Computed values

1. reaction Ru(Me-amd)2(CO)2* → Ru(Me-amd)2(CO)* + CO* on Ru(10-15) precovered with 5.9 Al per nm², 1.69 nm² cell, Me-amd: N,N'-dimethylacetamidinate: optB88-vdW//rev-vdW-DF2 (remark: the same calculation in rev-vdW-DF2 missed its lab check on clean surfaces' barriers; only an estimate, as no saddle converged; it binds differently on the clean surface; further bonds break past the saddle) transition-state destabilisation relative to the clean surface, both energies referenced to the gas (positive = less stable) 1.20 eV
2. N₂O* → NO* + N* on Mo(110) precovered with 2.7 CH₂CHCH₂/nm², cell cross-section 1.12 nm^2: rev-vdW-DF2 (remark: this method missed its lab check on clean surfaces' barriers; the clean surface's value is doubtful) transition-state destabilisation relative to the clean surface, both energies referenced to the gas (positive = less stable) -0.24 eV
3. reaction Ir(EtCp)(cod)* → Ir(cyclo[CCH2CH2CHCHCH2CH2CH])(EtCp)* + H* on Ir(211) precovered with 7.7 O per nm², 1.82 nm² cell, cod: 1,5-cyclooctadiene: rev-vdW-DF2 (remark: this method missed its lab check on clean surfaces' barriers; the barrier may be too high, as the path starts above the reactants' lowest state; the clean surface was searched harder than the layer; it binds differently on the clean surface) transition-state destabilisation relative to the clean surface, both energies referenced to the gas (positive = less stable) 3.85 eV